Computed values

Compound & Space group & Case & Theory & Remark & Result \\
\hline
a-InZnO (In:Zn = 1:2) & - & O atom (neighbours Zn at 1.97 Å (which has 4 O), Zn at 2.05 Å (4 O), Zn at 2.07 Å (5 O), In at 2.10 Å (6 O)), defect-free, quenched sample 5, 1 eV broadening, energy scale calibrated to ZnO's measured peak & r2SCAN with half a core hole & not checked against measurements; a learned potential made the glass & O K-edge XANES peak height (absolute cross section, peak 1 of 3) 1.13 Mb; oxygen K-edge photoabsorption cross section at peak 2 of 3 0.91 Mb; O K-edge XANES intensity at the top of peak 3 of 3 (as a cross section) 0.43 Mb \\
CH$_2$* → CH* + H* on Al/Ir-terminated IrAl(110) with 5.9 preadsorbed Al(CH$_3$) per nm² & - & 1.02 nm² cell & rev-vdW-DF2 & the layer rearranges into a higher form than its reference, and a lower one may exist & length of the breaking C-H bond in the transition state 1.53 Å; transition-state imaginary-mode wavenumber with immobile slab atoms, sign dropped 751 cm⁻¹; q$_{Bader}$(ads) at the TS -0.94 e; ZPE correction to the forward barrier -0.12 eV \\
(0001) face of β-Si$_3$N$_4$ carrying 6.0 Si–H and 6.0 NH per nm² & - & etch step (*N)2(*NH)SiH + HF(g) + NH3(g) → (*N)2SiHF···*NH2 + NH3(g) (HF adding across the Si-N back bond (to *NH), with NH3 as the proton's relay), 1.50 nm² cell & rev-vdW-DF2//r2SCAN+rVV10 & r2SCAN+rVV10 missed its lab check on barriers & E(TS) − E(adsorbed reactants) 1.11 eV; E$_{TS}$ (relative to separated reactants) -0.02 eV; E$_a$,rev (from adsorbed products) 0.13 eV; overall activation energy (maximum energy rise from any state to any later state, desorption included) 1.16 eV \\
Ru & No. 194 & freestanding (10$\bar{1}$0) thin film (t = 1.17 nm), 10 atomic layers, both faces Ru-terminated and cut 0.78 Å above the next layer, with 8.7 F atoms/nm² adsorbed in an ordered layer on the top face & RPBE on rescaled r2SCAN geometries & functionals differ widely on its moments & largest local magnetic moment on any atom 0.26 μB; lowest site magnetic moment (largest moment taken as positive) -0.02 μB; signed sum of atomic magnetic moments in the 11-atom cell 0.25 μB \\
Ti$_3$AlC(001)/amorphous HfO$_2$/Ti$_3$AlC(001) & - & O vacancy (3.8 Å into the amorphous HfO2 from the electrode's outer plane; nearest its centre are Hf at 2.0 Å, Hf at 2.0 Å and Hf at 2.4 Å) in a stack & PBEsol on r2SCAN geometries & atoms' shifts narrowly missed their lab check; one small model of the interface; the stack's own moments are left out & mean initial-state O 1s core-level shift (CLS) in binding energy due to the defect for 2 atoms at 2.7 Å from its centre 0.04 eV; defect-induced initial-state O 1s core-level shift for one atom 2.8 Å from the defect center 0.09 eV; mean initial-state O 1s core-level shift (CLS) in binding energy due to the defect for 3 atoms at 2.9 Å from its centre 0.00 eV; defect-induced initial-state O 1s core-level shift for one atom 3.3 Å from the defect center 0.03 eV; defect-induced initial-state O 1s core-level shift for one atom 3.4 Å from the defect center -0.01 eV; defect-induced initial-state Hf 4f core-level shift for one atom 3.6 Å from the defect center 0.04 eV \\
a free-standing (100) film of 8 cation layers cut from rock salt (Fm-3m) ZnO & - & 2×2 cell, with 2 HF taken up on each face per 36 Å² cell & one-shot HSE06 on r2SCAN+rVV10 orbitals and geometries & not checked against measurements & specific surface energy (mean of both faces, relative to the crystal and free HF at 0 K) -0.56 J m⁻²; formation energy from bulk wurtzite (P63mc) and free HF molecules at 0 K 177.4 meV per cation; parent bulk energy referenced to wurtzite (P63mc) 256.7 meV per cation; total-energy change on adsorption per HF added to the pristine slab (negative if stabilizing) -1.377 eV \\
gaseous Ru(CO)2(PMe3) & - & name: dicarbonyl(trimethylphosphine)ruthenium & G0W0@ωB97X-D3(BJ)//ωB97X-D3(BJ) & not checked against measurements & ionization energy of occupied level 7, counted from the highest, degenerate levels grouped 14.0 eV; ionization energy of occupied level 8, counted from the highest, degenerate levels grouped 14.2 eV; ionization energy of occupied level 9, counted from the highest, degenerate levels grouped 14.2 eV; ionization energy of occupied level 10, counted from the highest, degenerate levels grouped 14.4 eV; ionization energy of occupied level 11, counted from the highest, degenerate levels grouped 14.6 eV; ionization energy of occupied level 12, counted from the highest, degenerate levels grouped 14.7 eV \\
a 3-atom Pt cluster on hydroxylated monoclinic HfO2(-111), with 2.3 terminal OH and 2.3 bridging OH per nm² & - & unreacted with the surface & rev-vdW-DF2 & the same calculation in r2SCAN+rVV10 missed its lab check & flat-lying to heaped or upright conversion energy -0.28 eV \\
a parallel bilayer of GaSe sliding from AbbA BccB to AbbA CaaC stacking & - & at -4% biaxial strain, sites lettered from the bottom, anions in capitals & optB86b-vdW & not checked against measurements; sensitive to the choice of valence shells & shear domain wall energy (Frenkel-Kontorova model) 0.650 eV/nm; tensile domain wall energy γ$_{DW}$ from the Frenkel-Kontorova model 1.092 eV/nm; tensile domain wall width (Frenkel-Kontorova model) 8.03 nm \\
(101) surface of α-cristobalite (SiO$_2$) with 4.9 Cl nm⁻² & - & one impact of a neutral 25 eV Ar atom, incident along the normal, aimed at a point 0.1 Å from the highest Si atom, on a line that passes 0.79 Å from Cl 1.9 Å above the top and 0.10 Å from Si at the top, slab at 0 K & r2SCAN molecular dynamics & not checked against measurements; one trajectory, not a mean & number of original slab bonds still broken between the remaining atoms after relaxation 1; newly formed bond count in the slab among the atoms that remain, after relaxation 2 \\
Zr & P63/mmc & Cr migration by the vacancy mechanism, on Zr's site, paired with a vacancy of Zr & r2SCAN meta-GGA & not checked against measurements & migration energy in the (001) plane 0.81 eV; upper limit on the migration energy for diffusion in all three dimensions 0.85 eV; highest transition-state energy among the impurity hops, referenced to the ground-state impurity–vacancy complex 0.81 eV; E$_b$(solute–vacancy), with E$_b$ > 0 for attraction 0.04 eV \\
vanadium on Mo's site beside O on Se's site in free-standing monolayer 2H-MoSe2 & - & - & rev-vdW-DF2 & a lower bound, as the guest's own compounds aren't counted; not checked against measurements & defect formation energy (DFE) for charge state 0 (Mo-rich, V source: bcc V, O source: O$_2$ gas) -2.54 eV; defect formation energy (DFE) for charge state 0 (Se-rich, V source: bcc V, O source: O$_2$ gas) -3.46 eV \\
gaseous Mo(OMe) & - & name: methoxomolybdenum & binary-encounter-Bethe (BEB) theory on G0W0 levels//ωB97X-D3(BJ) & not checked against measurements & total ionisation cross section σ$_{ion}$ for 50 eV electrons 11.6 Å²; total ionisation cross section σ$_{ion}$ for 70 eV electrons 12.0 Å²; total ionisation cross section σ$_{ion}$ for 100 eV electrons 11.6 Å²; total ionisation cross section σ$_{ion}$ for 200 eV electrons 9.23 Å²; total ionisation cross section σ$_{ion}$ for 500 eV electrons 5.45 Å²; total ionisation cross section σ$_{ion}$ for 1000 eV electrons 3.31 Å² \\
Zn$_2$SnO$_4$ (P$_{4122}$) with 3.12% of the O sites occupied by H (1.5×10²¹ cm⁻³) & - & periodic array of neutral dopants, site beside 3 Zn and 1 Sn, at the undoped r2SCAN lattice, site symmetry 1, no spin-orbit coupling & TASK on r2SCAN geometries & the same calculation in HSE06 missed its lab check; the mass is rough, as the band is strongly mixed & conduction-electron optical mass m$_{opt}$ 0.639 mₑ; intraband plasma frequency 1.83 eV \\
cubic BAs & No. 216 & Pt$_\text{i}$, in the growth that favours it most, with chemical potentials relative to the elements of -1.77 eV for Pt & r2SCAN with HSE06 band edges & a lower state may be missing; not checked against measurements & E$_{form}$ at the VBM (q = +2) 6.89 eV; E$_{form}$ at the VBM (q = +1) 6.90 eV; E$_{form}$ at the VBM (q = 0) 7.25 eV; ΔH$_f$ (E$_F$ = E$_{VBM}$ + E$_g$/2) 7.25 eV \\
amorphous oxide with a metal composition of In:Ga:Zn = 4:1:1 & - & O atom (bonded to 2 In and 1 Ga; to 3 In and 1 Ga without the defect; 3.28 Å from the defect) at interstitial H (charge -1; as H on metal; nearest metals In at 1.8 Å, In at 2.1 Å, Zn at 3.0 Å, In at 3.1 Å and In at 3.4 Å) & r2SCAN meta-GGA & such values missed their lab check; a learned potential made the glass; usually not the lowest form at this charge & ¹⁷O quadrupole coupling constant (C_Q) 3.79 MHz; quadrupole asymmetry parameter η 0.56 \\